Simulation summary

BaCuSi2O6 (space group P4/mmm, tetragonal) was studied in DFT (r2SCAN), where its density equals 4.13 g/cc, its formation energy with respect to competing phases equals 23 meV per atom and its cohesion energy equals 5.90 eV per atom.